DFT results

transition-state theory on ωB97M-V//r2SCAN+rVV10 run on Si(111), with one H on each top Si atom, etch step (*Si)GeCl3 + HF(g) → *SiH + GeCl3F(g) (HF breaking the last Ge-Si back bond), 1.15 nm² cell (remark: r2SCAN+rVV10 missed its lab check on barriers) finished: log10 of the rate of crossing the barrier in s⁻¹ (from the gas at 1 Torr, per free site, 25 °C) = -35.8, log10 of the rate of crossing the barrier in s⁻¹ (from the gas at 1 Torr, per free site, 250 °C) = -19.2, log10 of the rate of crossing the barrier in s⁻¹ (from the gas at 1 Torr, per free site, 600 °C) = -10.3, log10 of the rate constant of crossing the barrier in s⁻¹ (from the adsorbed state, 25 °C) = -30.2, log10 of the rate constant of crossing the barrier in s⁻¹ (from the adsorbed state, 250 °C) = -12.3
transition-state theory on rev-vdW-DF2//r2SCAN+rVV10 run on amorphous SiO2 with 1.4 free OH per nm², etch step (*O)2SiF2 + HF(g) → (*O)SiF3 + *OH (HF breaking the Si-O back bond, with a neighbouring group of the surface as the proton's relay; once the site has reacted with 1 HF), at the Si that starts bonded to F at 1.58, F at 1.58, O at 1.59 and O at 1.60 Å, whose 1.60 Å bond breaks, 1.45 nm² cell (remark: r2SCAN+rVV10 missed its lab check on barriers; one patch of a glass that a learned potential made; one site of one small amorphous model; other bonds change too; the surface is metastable, as it has a lower form) finished: log10 of the rate of crossing the barrier in s⁻¹ (from the gas at 1 Torr, per free site, 25 °C) = -11.2, log10 of the rate of crossing the barrier in s⁻¹ (from the gas at 1 Torr, per free site, 250 °C) = -5.0, log10 of the rate of crossing the barrier in s⁻¹ (from the gas at 1 Torr, per free site, 600 °C) = -1.7, log10 of the rate constant of crossing the barrier in s⁻¹ (from the adsorbed state, 25 °C) = -7.6, log10 of the rate constant of crossing the barrier in s⁻¹ (from the adsorbed state, 250 °C) = 1.1, log10 of the rate constant of crossing the barrier in s⁻¹ (from the adsorbed state, 600 °C) = 5.7